Calculated properties

Within r2SCAN+U shifted to the HSE06 gap, SrFeF6 (space group P-1) is found to have a long-wavelength limit of the optical refractive index n∞ of 1.74, an ε_inf of 3.01, an index of refraction at 589 nm of 1.91, an optical anisotropy Δn in the long-wavelength limit of 0.178, a refractive-index anisotropy at 589 nm of 0.323 and a direct absorption edge (α = 1 μm⁻¹) of 2.15 eV.

CsKIn₂I₈ (space group R3̄) was studied in r2SCAN+rVV10 shifted to the HSE06 gap, where its long-wavelength limit of the optical refractive index n∞ equals 1.95, its ε_inf equals 3.81, its index of refraction at 589 nm equals 2.03, its optical anisotropy Δn in the long-wavelength limit equals 0.027, its refractive-index anisotropy at 589 nm equals 0.038 and its Abbe number Vd equals 15.

CsRbNbCl6 (space group P-31c) was studied in r2SCAN+rVV10 shifted to the HSE06 gap, where its long-wavelength limit of the optical refractive index n∞ equals 1.72, its ε_inf equals 2.95, its index of refraction at 589 nm equals 1.69, its optical anisotropy Δn in the long-wavelength limit equals 0.017, its refractive-index anisotropy at 589 nm equals 0.081 and its direct absorption edge (α = 1 μm⁻¹) equals 1.71 eV.

Cs₂Ca₂P₆O₁₈·2H₂O (space group P2₁/c) was studied in r2SCAN shifted to the HSE06 gap, where its long-wavelength limit of the optical refractive index n∞ equals 1.54, its ε_inf equals 2.36, its index of refraction at 589 nm equals 1.55, its optical anisotropy Δn in the long-wavelength limit equals 0.024, its refractive-index anisotropy at 589 nm equals 0.024 and its Abbe number Vd equals 80.